r2SCAN + Boltzmann transport with a constant relaxation time run on YPt2Sn (P6_3/mmc, hexagonal), r2SCAN lattice parameters and atomic positions (remark: this method missed its lab check on Hall coefficients for a constant mean free path; so anisotropic that a polycrystal's value can lie far from the mean) finished: ordinary weak-field Hall coefficient at 295 K (negative if electron-like) (field along a) = 1.80 ×10⁻¹⁰ m³/C, ordinary weak-field Hall coefficient at 295 K (negative if electron-like) (field along c) = 5.83 ×10⁻¹⁰ m³/C, ordinary weak-field Hall coefficient at 295 K (negative if electron-like) (averaged over directions) = 3.14 ×10⁻¹⁰ m³/C
r2SCAN + Boltzmann transport with a constant relaxation time run on orthorhombic platinum monogermanide, relaxed using the r2SCAN functional, b the shortest axis and c the longest (remark: this method missed its lab check on Hall coefficients for a constant mean free path; the mean Hall coefficient's sign depends on the scattering that is assumed) finished: ordinary weak-field Hall coefficient at 295 K (negative if electron-like) (field along a) = 1.12 ×10⁻¹⁰ m³/C, ordinary weak-field Hall coefficient at 295 K (negative if electron-like) (field along b) = -2.73 ×10⁻¹⁰ m³/C, ordinary weak-field Hall coefficient at 295 K (negative if electron-like) (field along c) = 3.01 ×10⁻¹⁰ m³/C, ordinary weak-field Hall coefficient at 295 K (negative if electron-like) (averaged over directions) = 0.464 ×10⁻¹⁰ m³/C
LAK + Boltzmann transport with a constant relaxation time run on Lu4B3C4 (P-1, triclinic), r2SCAN-optimized geometry with lattice parameters a < b < c (remark: the same calculation in r2SCAN missed its lab check on Hall coefficients for a constant mean free path; the mean Hall coefficient's sign depends on the scattering that is assumed; so anisotropic that a polycrystal's value can lie far from the mean) finished: ordinary weak-field Hall coefficient at 295 K (negative if electron-like) (averaged over directions) = -0.941 ×10⁻¹⁰ m³/C
HSE06 + Boltzmann transport with a constant mean free path run on Ga (Cmce), r2SCAN structure, axes a < c < b (remark: the same calculation in r2SCAN missed its lab check; a component's sign depends on the scattering that is assumed; so anisotropic that a polycrystal's value can lie far from the mean) finished: ordinary weak-field Hall coefficient at 295 K (negative if electron-like) (field along a) = -1.41 ×10⁻¹⁰ m³/C, ordinary weak-field Hall coefficient at 295 K (negative if electron-like) (field along b) = 2.27 ×10⁻¹⁰ m³/C, ordinary weak-field Hall coefficient at 295 K (negative if electron-like) (field along c) = -6.01 ×10⁻¹⁰ m³/C, ordinary weak-field Hall coefficient at 295 K (negative if electron-like) (averaged over directions) = -1.72 ×10⁻¹⁰ m³/C